{"compound": "In3Ga3S2Se4", "space_group": "Cm", "method": "PBE+D3(BJ)", "unit-cell edge length a [Å]": 16.31, "unit-cell parameter b [Å]": 3.839, "c [Å]": 11.96, "ρ [g/cc]": 5.018, "nearest-neighbor distance averaged over all atoms [Å]": 2.507, "interaxial angle β in the conventional cell [°]": 124.4}
{"compound": "ordered Hf0.5Ti0.5N", "space_group": "P4/mmm", "method": "DFT-LDA", "unit-cell edge length a [Å]": 3.072, "c [Å]": 4.343}
{"compound": "rhombohedral germanium telluride", "system": "Sb dopant on a Te site (Sb(Te)), 1/16 substitution", "method": "DFT (PBE)", "unit-cell edge length a [Å]": 4.205, "c [Å]": 10.86, "avg. dopant–NN distance (3 neighbors) [Å]": 2.807, "change in average atomic volume [%]": -1.192}
{"compound": "Zr2PtNiSn2", "space_group": "R3m", "method": "DFT (PBEsol)", "unit-cell edge length a [Å]": 4.393, "c [Å]": 21.51}
{"compound": "Y2Sc3N5", "space_group": "Immm", "system": "C dopant on a N site (C(N)) (next to 4 Sc and 2 Y), 1/15 substitution", "method": "r2SCAN meta-GGA", "unit-cell edge length a [Å]": 3.300, "unit-cell parameter b [Å]": 4.709, "c [Å]": 16.56, "avg. dopant–NN distance (6 neighbors) [Å]": 2.351, "change in average atomic volume [%]": 0.821}
{"compound": "Mo4S3Se4Te", "space_group": "Cm", "method": "PBE+D3(BJ)", "unit-cell edge length a [Å]": 25.95, "unit-cell parameter b [Å]": 3.255, "c [Å]": 5.621}
{"compound": "NaBiF2Br2", "space_group": "P4mm", "system": "(001) biaxial strain, ε∥ = +2%", "method": "DFT (PBE)", "unit-cell edge length a [Å]": 4.184, "c [Å]": 7.016}
{"compound": "RuRh", "space_group": "C2/m", "method": "DFT (PBE)", "unit-cell edge length a [Å]": 8.963, "unit-cell parameter b [Å]": 2.694, "c [Å]": 4.686, "ρ [g/cc]": 12.15, "nearest-neighbor distance averaged over all atoms [Å]": 2.675, "interaxial angle β in the conventional cell [°]": 99.85}
{"compound": "niobium dioxide", "space_group": "I4_1/a", "system": "Bi dopant on a Nb site (Bi(Nb)), 1/8 substitution", "method": "DFT (PBE)", "unit-cell edge length a [Å]": 9.797, "c [Å]": 6.262, "avg. dopant–NN distance (6 neighbors) [Å]": 2.304, "change in average atomic volume [%]": 5.423}
{"compound": "ordered InSe0.5S0.5", "space_group": "P3m1", "method": "PBE+D3(BJ)", "unit-cell edge length a [Å]": 3.958, "c [Å]": 16.35}
{"compound": "HfZrNbN3", "space_group": "Imm2", "system": "Ta dopant on a Nb site (Ta(Nb)), x_Ta = 11.1%", "method": "r2SCAN meta-GGA", "unit-cell edge length a [Å]": 3.182, "unit-cell parameter b [Å]": 4.495, "c [Å]": 9.632, "avg. dopant–NN distance (6 neighbors) [Å]": 2.212, "change in average atomic volume [%]": -0.027}
{"compound": "Bi2Si3O9", "space_group": "P6_3/m", "method": "DFT (PBEsol)", "unit-cell edge length a [Å]": 6.799, "c [Å]": 9.597}
{"compound": "NiCuAl2", "space_group": "P4/mmm", "method": "DFT (PBE)", "unit-cell edge length a [Å]": 2.925, "c [Å]": 5.913, "ρ [g/cc]": 5.782, "nearest-neighbor distance averaged over all atoms [Å]": 2.524, "shortest interatomic distance [Å]": 2.505}
{"compound": "C", "space_group": "Fd-3m", "method": "r2SCAN meta-GGA", "unit-cell edge length a [Å]": 3.563, "experiment": "a = 3.567 Å (diamond, 298 K, natural specimen, X-ray diffraction)"}
{"compound": "ordered Hf0.5Ti0.5Si2", "space_group": "Amm2", "method": "DFT (PBEsol)", "unit-cell edge length a [Å]": 3.597, "unit-cell parameter b [Å]": 3.583, "c [Å]": 13.90, "ρ [g/cc]": 6.281, "nearest-neighbor distance averaged over all atoms [Å]": 2.520, "shortest interatomic distance [Å]": 2.401}
{"compound": "ordered Si0.5Ge0.1Sn0.4", "space_group": "R3m", "system": "P dopant on a Si site (P(Si)) (site 4 of 5), x_P = 20%", "method": "DFT (PBEsol)", "unit-cell edge length a [Å]": 4.232, "c [Å]": 49.64, "avg. dopant–NN distance (4 neighbors) [Å]": 2.476, "change in average atomic volume [%]": -0.395}
{"compound": "ordered HfSn0.5Si0.5O4", "space_group": "I-4m2", "method": "r2SCAN meta-GGA", "unit-cell edge length a [Å]": 6.703, "c [Å]": 6.378}
{"compound": "ordered W0.75Mo0.25N", "space_group": "Cm", "method": "DFT (PBE)", "unit-cell edge length a [Å]": 7.621, "unit-cell parameter b [Å]": 2.872, "c [Å]": 7.647}
{"compound": "titanium dioxide", "space_group": "Pnma", "method": "DFT (PBE)", "unit-cell edge length a [Å]": 5.979, "unit-cell parameter b [Å]": 3.772, "c [Å]": 9.052, "ρ [g/cc]": 2.598, "nearest-neighbor distance averaged over all atoms [Å]": 1.841, "shortest interatomic distance [Å]": 1.785, "experiment": "TiO2 (tetragonal): density 4.23 g/cm³ (298 K)"}
{"compound": "B1 tantalum carbide", "system": "N dopant on a C site (N(C)), 1/16 substitution", "method": "DFT (PBEsol)", "unit-cell edge length a [Å]": 4.437, "avg. dopant–NN distance (6 neighbors) [Å]": 2.277, "change in average atomic volume [%]": -0.185}
{"compound": "Ga7P4Sb3", "space_group": "P1", "system": "Sn dopant on a Sb site (Sn(Sb)) (site 3 of 3), 1/6 substitution", "method": "DFT (PBE)", "unit-cell edge length a [Å]": 4.022, "unit-cell parameter b [Å]": 7.144, "c [Å]": 12.42, "avg. dopant–NN distance (4 neighbors) [Å]": 2.622, "change in average atomic volume [%]": -0.246}
{"compound": "rutile vanadium dioxide", "system": "Cr dopant on a vanadium site (Cr(V)), 1/8 substitution", "method": "DFT (PBEsol)", "unit-cell edge length a [Å]": 4.526, "c [Å]": 2.812, "avg. dopant–NN distance (6 neighbors) [Å]": 1.923, "change in average atomic volume [%]": -0.278}
{"compound": "zinc-blende AlAs", "space_group": "F-43m", "system": "Sb substituting for As, 1 in 16", "method": "DFT (PBE)", "unit-cell edge length a [Å]": 5.764, "avg. dopant–NN distance (4 neighbors) [Å]": 2.633, "change in average atomic volume [%]": 1.587}
{"compound": "PdTa2S2Se4", "space_group": "Cm", "method": "PBE+D3(BJ)", "unit-cell edge length a [Å]": 12.12, "unit-cell parameter b [Å]": 3.311, "c [Å]": 10.09, "ρ [g/cc]": 7.670, "nearest-neighbor distance averaged over all atoms [Å]": 2.475, "interaxial angle β in the conventional cell [°]": 114.9}